With PET-OMat-S (machine-learned potential), we obtain for the (100) surface of Ag2SiS3 [Cmc21] (5.7 Å film) a specific surface energy of 0.1 J m⁻².
Calculations on the (100) surface of CaScSe2 [P4/nmm] (7.9 Å film) with vdW-DF-cx (remark: doubtful: it includes the strain energy of another functional's geometry) yield a specific surface energy of 1.0 J m⁻².
With HSE06 hybrid DFT, we obtain for the (11-20) surface of LaZnAsN [P6_3mc, no. 186] (4.0 Å thick) (remark: doubtful: it includes the strain energy of another functional's geometry) a specific surface energy of 0.7 J m⁻².
With PBEsol+SOC, we obtain for the (100) surface of FeCo5Ni2 [I4/mmm, no. 139] (3.5 Å thick) (remark: doubtful: it includes the strain energy of another functional's geometry) a specific surface energy of 2.8 J m⁻².
With PET-OMat-S (machine-learned potential), we obtain for the (001) surface of Rb2CdO2 [Pbcn] (12.6 Å film) a specific surface energy of 0.3 J m⁻².
With DFT (PBEsol), we obtain for the (101) surface of SrSc2In3 [P4/mmm] (10.4 Å film) a specific surface energy of 1.0 J m⁻².
With r2SCAN meta-GGA, we obtain for the (11-20) surface of Cs2NaMnH6 [P-3m1, no. 164] (6.2 Å thick) a specific surface energy of 0.2 J m⁻².
With HSE06 hybrid DFT, we obtain for the (110) surface of MgY2Ag [P4/mmm, no. 123] (13.0 Å thick) (remark: doubtful: it includes the strain energy of another functional's geometry) a specific surface energy of 1.0 J m⁻².